First-principles data

Calculations on CH3NCH2 on Si-terminated RhSi(011) in the MnP structure, indexed with b < a < c with r2SCAN+rVV10//rev-vdW-DF2 (remark: the same calculation in rev-vdW-DF2 missed its lab check on binding energies) yield a Gibbs adsorption energy within the harmonic approximation at 200 °C and 10 Pa of -0.37 eV, a Gibbs adsorption energy within the harmonic approximation at 300 °C and 10 Pa of -0.13 eV and a Gibbs adsorption energy within the harmonic approximation at 400 °C and 10 Pa of 0.12 eV. Calculations on SiF3I adsorbed on Si-terminated TaSi2(10-12) with optB88-vdW//rev-vdW-DF2 (remark: the same calculation in rev-vdW-DF2 missed its lab check on binding energies) yield a Gibbs adsorption energy within the harmonic approximation at 200 °C and 10 Pa of 0.79 eV, a Gibbs adsorption energy within the harmonic approximation at 300 °C and 10 Pa of 1.03 eV and a Gibbs adsorption energy within the harmonic approximation at 400 °C and 10 Pa of 1.27 eV.